First-principles data

ordered Na2S0.5Se0.5 (P4/mmm), (1 0 1) surface plane, 11.5 Å film by DFT (PBEsol) → conduction band minimum below the vacuum level 1.8 eV
SnGe2SeTe2 (P3m1), (11-20) surface plane, 8.4 Å film by rSCAN → conduction band minimum below the vacuum level 4.1 eV
MoGeC2 (P3m1), (11-20) surface plane, 6.4 Å film by DFT (r2SCAN) → conduction band minimum below the vacuum level 4.7 eV
Pb4S2SeTe (C2/m), (1 0 0) surface plane, 7.0 Å film by HSE06@PBE → conduction band minimum below the vacuum level 4.6 eV
tetragonal ZrO2, (1 0 0) surface plane, 10.7 Å film by SCAN → conduction band minimum below the vacuum level 2.0 eV; vs experiment: ZrO2 (phase not stated): electron affinity = 2.4 eV
CdSiCS (P3m1), (11-20) surface plane, 10.0 Å film by hybrid DFT (HSE06) → conduction band minimum below the vacuum level 3.6 eV
CsCNS, (100) film, about 8 Å thick by HSE06@PBE → conduction band minimum below the vacuum level 1.2 eV
tantalum oxide Ta2O5 (Cmmm), (0 1 0) surface plane, 12.9 Å film by DFT (PBEsol) → conduction band minimum below the vacuum level 4.7 eV; vs experiment: Ta2O5 (phase not stated): electron affinity = 3.3 eV
gallium aluminum oxide GaAlO3 (R-3), (0001) surface plane, 17.7 Å film by BLYP → conduction band minimum below the vacuum level 2.6 eV
cesium cadmium arsenide CsCd4As3 (R-3m), (11-20) surface plane, 4.5 Å film by DFT (r2SCAN) → conduction band minimum below the vacuum level 2.4 eV
wurtzite ZnTe, (11-20) surface plane, 8.7 Å film by DFT (PBE) → conduction band minimum below the vacuum level 3.4 eV; vs experiment: ZnTe (F-43m): electron affinity = 3.5 eV (300 K)
CsCl-type CsI (Pm-3m), (110) surface, 12.7 Å film by rSCAN → conduction band minimum below the vacuum level 1.1 eV; vs experiment: CsI (Pm-3m): electron affinity = 0.1 eV